Calculated properties

Ag1 Cd1 Na1 Se2 (space group P2/m, #10); r2SCAN; B_0: 35 GPa
O2 Rb1 Sb1 (space group C2/c, #15); r2SCAN; B_0: 27 GPa
ordered Ba0.25Sr0.75SiO3 (space group C2, #5); r2SCAN; B_0: 92 GPa
Fe3 Ge1 (space group Pm-3m, #221); r2SCAN; B_0: 167 GPa